With r²SCAN, we obtain for BaMnPdAs$_{2}$ (space group P4/mmm) a heat of formation of -0.89 eV atom⁻¹.

With the RPA on formation and cohesion (on PBEsol's orbitals), we obtain for LiBa2In (space group Fm-3m) (remark: from fcc In) a formation energy from exact exchange plus RPA correlation (EXX+RPA) of -0.24 eV atom⁻¹.

With r²SCAN, we obtain for copper sesquioxide (space group R$\bar{3}$c) a calculated density of 6.20 g/cc and an E$_{compound}$ − E$_{competing}$ phases of 66 meV atom⁻¹.

With GGA-PBE, we obtain for Li$_{5}$Sn (space group P6/mmm) an atomic volume of 18.1 Å^3/atom.

Calculations on Tl$_{2}$BaCr$_{2}$O$_{8}$ (space group R$\bar{3}$m) with r2SCAN+rVV10 yield a calculated density of 6.26 g/cc, an E$_{compound}$ − E$_{competing}$ phases of -8 meV atom⁻¹ and a cohesive energy (E$_{coh}$) of 4.92 eV atom⁻¹.

With GGA-PBE, we obtain for CaNi$_{2}$Rh$_{3}$ (space group P6/mmm) a heat of formation of -0.13 eV atom⁻¹.

With r²SCAN, we obtain for LiV3O6 (space group P-1) an atomic volume of 9.3 Å^3/atom.

With r²SCAN, we obtain for xenotime-type lanthanum(III) phosphate an effective electron mass m$_{n}$* in the direction of lowest mass of 7.73 m_e, a heaviest principal electron mass of 11.25 m_e, an electron density-of-states effective mass of 10.52 m_e, a splitting between the lowest and next conduction bands at the conduction band minimum of 0.16 eV, a minimum energy separation to the next conduction band for states near the CBM of 0.00 eV and an absolute CBM offset between spin channels of 0.00 eV.